Calculated properties

In3Pt2 in P-3m1 by r2SCAN+SOC -> volume per atom 20 Å3/atom
KTcBr6 in R-3 by PET-OMat-S (machine-learned potential) -> E_form -0.8 eV atom⁻¹
MoLi2Cu2O4 in C2/m by N12 (remark: doubtful) -> density of electronic states g(E) within roughly 0.2 eV on either side of the Fermi level 0.340 states/eV per atom
GaLiRb2F6 in Fm-3m, lattice fixed to that of K2LiGaF6 by PBEsol -> incompressibility 71 GPa
Co2Nb2GeSi in Pmc21 by LDA -> calculated band gap 0.0 eV
MoSbBi in C2/m by r2SCAN+rVV10 -> density of electronic states g(E) within roughly 0.2 eV on either side of the Fermi level 0.480 states/eV per atom
GaWP in C2, ε_biax = +1.5% in the (001) plane by r2SCAN -> volume per atom 15 Å3/atom
C15 Bi2K by PBEsol (remark: doubtful) -> E_form -0.4 eV atom⁻¹
VSn2In3Ca3O14 in P321 by optPBE-vdW -> absorption edge at α = 10 μm⁻¹ 1.893 eV, reflectivity at 589 nm 18.69 %, n(589 nm) 2.406, n(193 nm) 1.837, imaginary part of the refractive index at 193 nm 0.646
Na3SF in Pm-3m by PBEsol -> volume per atom 17 Å3/atom
AlNa2H5 in P4/mmm, under biaxial strain of +3.6% in the (110) plane, other dimensions fixed by DD-PBE0 -> calculated band gap 4.3 eV
CoAg2Cu3 in P3m1 by MACE-MPA-0 (machine-learned potential) -> Voigt–Reuss–Hill shear modulus 38.57 GPa, isotropic Young's modulus in the Voigt–Reuss–Hill (VRH) scheme 104.0 GPa, elastic stiffness constant C11 183.2 GPa, elastic stiffness constant C12 110.0 GPa, elastic stiffness constant C13 64.92 GPa, elastic stiffness constant C33 183.4 GPa